Calculated properties

Within r2SCAN+rVV10, C13H11BrN2O (No. 2) is found to have a hole mass (at 6° from a) of 2.7 m_e, a hole mass (at 8° from [1−11]) of 6.6 m_e and a hole mass (at 27° from [011]) of 30 m_e.
Within r2SCAN meta-GGA, Sc2Se3 (C2/c) is found to have a hole mass (at 3° from c) of 0.24 m_e, a hole mass (along b) of 0.57 m_e and a hole mass (at 3° from the normal to the bc plane) of 0.80 m_e.
Within r2SCAN+rVV10, C6H6KNaO7 (No. 2) is found to have a hole mass (at 2° from [111]) of 1.2 m_e, a hole mass (at 17° from the normal to the bc plane) of 26 m_e and a hole mass (at 9° from [01−1]) of 50 m_e.
LiTlSrF6 (No. 149) was studied in r2SCAN meta-GGA, where its hole mass (in the ab plane) equals 7.4 m_e and its hole mass (along c) equals 12 m_e.
Within r2SCAN+U+rVV10, C4H9Li2MoNO9 (No. 12) is found to have a hole mass (at 5° from c) of 2.4 m_e and a hole mass (at 5° from the normal to the bc plane) of 12 m_e.
Within r2SCAN+rVV10, PbAl2I2Br6 (No. 12) is found to have a hole mass (at 30° from [101]) of 3.2 m_e, a hole mass (at 8° from [10−1]) of 5.3 m_e and a hole mass (along b) of 5.8 m_e.
Within r2SCAN+rVV10, CdC2O4·3H2O (No. 2) is found to have a hole mass (at 4° from [101]) of 3.1 m_e, a hole mass (at 24° from [11−1]) of 8.9 m_e and a hole mass (at 17° from the normal to the ac plane) of 15 m_e.
Within r2SCAN+rVV10, C12H12O2 (No. 14) is found to have a hole mass (at 3° from c) of 2.3 m_e and a hole mass (at 3° from the normal to the bc plane) of 3.5 m_e.
Within r2SCAN meta-GGA, KLa2TaO6 (No. 12) is found to have a hole mass (along b) of 3.1 m_e, a hole mass (at 3° from a) of 5.5 m_e and a hole mass (at 3° from the normal to the ab plane) of 27 m_e.
ordered MoSe0.5S1.5 (No. 187) was studied in r2SCAN+rVV10, where its hole mass (in the ab plane) equals 0.73 m_e and its hole mass (along c) equals 1.1 m_e.
Within r2SCAN meta-GGA, Cs2Ac2Ti3O10 (No. 139) is found to have a hole mass (in the ab plane) of 2.2 m_e.
Cs2Sb4S7 (No. 14) was studied in r2SCAN+rVV10, where its hole mass (along b) equals 1.3 m_e, its hole mass (along c) equals 2.9 m_e and its hole mass (normal to the bc plane) equals 12 m_e.
TlMnVBr6 (No. 5) was studied in r2SCAN+U+rVV10, where its hole mass (at 12° from [101]) equals 0.79 m_e, its hole mass (along b) equals 1.5 m_e and its hole mass (at 14° from [10−1]) equals 1.6 m_e.
Within r2SCAN meta-GGA, Li4SnRuO6 (No. 5) is found to have a hole mass (at 10° from [10−1]) of 5.4 m_e, a hole mass (at 11° from [101]) of 7.1 m_e and a hole mass (along b) of 7.1 m_e.
Within r2SCAN meta-GGA, RbRh5S8 (C2/m) is found to have a hole mass (at 17° from a) of 0.69 m_e, a hole mass (along b) of 5.1 m_e and a hole mass (at 17° from the normal to the ab plane) of 6.9 m_e.
Within r2SCAN+U+rVV10, NaScCrCl6 (C2/c) is found to have a hole mass (at 14° from a) of 49 m_e.